First-principles data

Co<sub>2</sub>Pt<sub>7</sub> (P-31m) by OFR2 => V/N 14.3 Å^3/atom
Ni<sub>3</sub>Ga (I4/mmm) by r2SCAN => unit-cell edge length a 3.642 Å, c 6.669 Å, D<sub>calc</sub> 9.229 g/cm3, mean nearest-neighbour distance 2.469 Å, distance from gallium to the closest atom in its first coordination shell 2.469 Å, longest Ga bond length in the first coordination shell 2.575 Å
CrRh<sub>4</sub>NiAl<sub>2</sub> (P4/mmm) by PBEsol => net spin moment 0.43 μ_B/atom
Ga2AlP3 (P3m1) by PBEsol => orientationally averaged effective hole mass (harmonic average) 0.258 m_0
SnZrS<sub>2</sub>Se<sub>2</sub> (C2/m) by r²SCAN+D3(BJ) => mean bond length between the Zr site and its 6 nearest neighbours 2.628 Å
TiMo<sub>5</sub>NiPt (Pmm2) by r2SCAN => D<sub>calc</sub> 10.82 g/cm3, mean nearest-neighbour distance 2.494 Å, unit-cell edge length a 4.923 Å, b-axis length 4.942 Å, c 4.930 Å, mean bond length between the Mo site and its 14 nearest neighbours 2.867 Å
Au<sub>2</sub>CuSb<sub>4</sub> (R-3m) by r2SCAN => electronic DOS in a window of about ±0.2 eV centered on the Fermi energy 0.411 states/eV per atom
Fe2NiPtGe8 (Immm) by HSE06 (remark: doubtful: it includes the strain energy of another functional's geometry) => formation enthalpy 0.07 eV per atom
UCuP<sub>2</sub> (I4/mmm), under biaxial strain of +4.5% in the (001) plane, other dimensions fixed by r2SCAN => electronic DOS in a window of about ±0.2 eV centered on the Fermi energy 0.709 states/eV per atom, spin polarization P close to the Fermi level 69.27 %, largest local magnetic moment (spin contribution) 2.040 μ_B
CoNi<sub>4</sub>Si<sub>10</sub> (C2/m) by PET-OMat-S (machine-learned potential) => V/N 13.1 Å^3/atom
Cs<sub>2</sub>MgI<sub>4</sub> (P2<sub>1</sub>/m) by HSE06 => calculated direct band gap 4.658 eV
Hf6ScGaN (P3m1) by WC (remark: doubtful: it includes the strain energy of another functional's geometry) => formation enthalpy -0.47 eV per atom
LaMnSiN (P4/nmm) by r2SCAN => electronic DOS in a window of about ±0.2 eV centered on the Fermi energy 0.581 states/eV per atom, spin polarization P close to the Fermi level -36.15 %, largest local magnetic moment (spin contribution) 2.472 μ_B
pyrochlore Bi<sub>2</sub>Sn<sub>2</sub>O<sub>7</sub> (Fd-3m), uniaxial strain ∥ [110]: -2% by PBEsol => median optical transition energy 5.972 eV, energy difference ΔE with respect to the unstrained lattice 3.554 meV per atom, axial stress under uniaxial loading (tensile positive) -4.011 GPa
VZr<sub>2</sub>S<sub>3</sub>Se<sub>3</sub> (R3) by rev-vdW-DF2 => net spin moment 0.12 μ_B/atom
AuCl3 (P21/c), +2.25% biaxial strain in the (001) plane by HSE06+D3(BJ) => calculated electronic band gap 2.38 eV
Ba3Mg2Cu2As4 (P-3m1), on the lattice of Ba3Mg2Cu2Sb4 by r2SCAN => mean nearest-neighbour distance 2.963 Å, average distance from the As site to its first coordination shell 2.766 Å
Co2C (P-31m) by PET-OMat-S (machine-learned potential) => formation enthalpy 0.12 eV per atom [experiment: Co2C (orthorhombic, Pnnm): formation enthalpy = 4 kcal/mol, or 0.0578 eV/atom (298 K)]
CuCdAlSe3 (Cm) by LDA (remark: doubtful: it includes the strain energy of another functional's geometry) => formation enthalpy -0.56 eV per atom
Mn<sub>2</sub>Ir<sub>3</sub>Ge (P-3m1), at a pressure of 6 GPa by r2SCAN => B<sub>0</sub> 272 GPa
Mg3BN3 (P4/mmm), +1.5% uniaxial strain along [001] by MS1 => energy difference ΔE with respect to the unstrained lattice 1.789 meV per atom, axial stress under uniaxial loading (tensile positive) 3.869 GPa
RuSiO<sub>4</sub> (Cmmm) by BEEF-vdW => lowest zone-center optical phonon frequency (negative if imaginary) 123.6 cm-1
Rh<sub>2</sub>NiCuAl<sub>4</sub> (Amm2) by PBEsol => electronic DOS in a window of about ±0.2 eV centered on the Fermi energy 0.381 states/eV per atom
NaHSe (P2<sub>1</sub>/m), applied [001]–[010] shear of +0.75% by PET-OMAD-S (machine-learned potential) => energy difference ΔE with respect to the unstrained lattice 0.025 meV per atom, tangential stress 0.015 GPa